At the r²SCAN level, Li8Pb (space group I4/mmm) shows a formation energy of -0.17 eV per atom.
According to SG4, C6H7NTe3 (space group P2_1/m) (remark: doubtful) has a hole mass (harmonic mean over directions) of 0.631 m_e.
At the r2SCAN+rVV10 level, Mo4SSe3Te4 (space group Cm) shows a shortest distance from S to its first shell of neighbours of 2.403 Å and a longest distance from S to its first shell of neighbours of 2.433 Å.
At the PET-OMat-S (machine-learned potential) level, TiCo2PtSi5 (space group P3m1) (remark: without LO-TO splitting) shows a highest zone-center phonon frequency of 359 cm⁻¹.